{"compound": "Be3N2", "space_group": "P63/mmc", "system": "(10-10) surface, 4.9 Å film", "method": "HSE06", "mean distance to the nearest neighbour [Å]": 1.626, "distance between the film's outermost nuclei [Å]": 3.847, "shortest distance between two atoms [Å]": 1.517}
{"compound": "(100)-oriented MnNbO4 surface", "space_group": "I-4m2, No. 119", "system": "slab thickness = 3.9 Å", "method": "PBEsol", "mean distance to the nearest neighbour [Å]": 1.853, "distance between the film's outermost nuclei [Å]": 3.043, "shortest distance between two atoms [Å]": 1.770}
{"compound": "W2Mo2Co", "space_group": "Cm", "system": "(010) surface, 7.8 Å film", "method": "r2SCAN", "mean distance to the nearest neighbour [Å]": 2.569, "distance between the film's outermost nuclei [Å]": 6.122, "shortest distance between two atoms [Å]": 2.526}
{"compound": "CoNiCu", "space_group": "P4/nmm", "system": "(100) surface, 3.7 Å film", "method": "PBEsol", "mean distance to the nearest neighbour [Å]": 2.348, "distance between the film's outermost nuclei [Å]": 2.407, "shortest distance between two atoms [Å]": 2.243}
{"compound": "(100)-oriented Cu8Si surface", "space_group": "I4/mmm, No. 139", "system": "slab thickness = 7.5 Å", "method": "r2SCAN", "mean distance to the nearest neighbour [Å]": 2.434, "distance between the film's outermost nuclei [Å]": 6.057, "shortest distance between two atoms [Å]": 2.416}
{"compound": "Nb3WMo2", "space_group": "Cm", "system": "(010) surface, 9.6 Å film", "method": "r2SCAN", "mean distance to the nearest neighbour [Å]": 2.633, "distance between the film's outermost nuclei [Å]": 8.124, "shortest distance between two atoms [Å]": 2.466}
{"compound": "Pd3In", "space_group": "Pm-3m", "system": "(311) surface, 7.2 Å film", "method": "r2SCAN", "mean distance to the nearest neighbour [Å]": 2.723, "distance between the film's outermost nuclei [Å]": 5.852, "shortest distance between two atoms [Å]": 2.691}
{"compound": "(100)-oriented CoGe surface", "space_group": "Pnma, No. 62", "system": "slab thickness = 10.7 Å", "method": "r2SCAN", "mean distance to the nearest neighbour [Å]": 2.393, "distance between the film's outermost nuclei [Å]": 10.37, "shortest distance between two atoms [Å]": 2.352}